Calculated properties

compound; space group; system; theory; WF [eV]
Ca₂Au₂Al; C2/c; (100) surface, 19.7 Å thin film; HSE06; 2.71
Zr₂TiSi₂; P4/mbm; (100) surface, 6.8 Å thin film; r2SCAN; 3.46
Cs₂Pt₃Te₄; Fmmm; (110) surface, 12.1 Å thin film; SOGGA; 3.87
Sr₂Ca₂In₂N; I4₁/amd; (110) surface, 9.1 Å thin film; vdW-DF2; 2.93
LaZn₂GaGe; Imm2; (010) surface, 8.6 Å thin film; HSE06; 3.95
HfPt₃Pd₄; Immm; (010) surface, 4.0 Å thin film; TM; 4.93
RhCu5; R32; (10-10) surface, 5.1 Å film; HSE12; 4.44
Ba₃Sr; P-6m2; (11-20) surface, 6.4 Å thin film; rev-vdW-DF2; 2.48
Pt₃AgGa₂; P4/mmm; (110) surface, 8.1 Å thin film; r2SCAN; 4.83
Y₂Sc₂CSb₂; I4/mmm; (100) surface, 11.1 Å thin film; HSEsol; 3.29
RhGa₄; P-42₁c; (101) surface, 7.9 Å thin film; rSCAN; 4.01
BaIn; Cmcm; (001) surface, 11.0 Å thin film; PBEsol; 2.58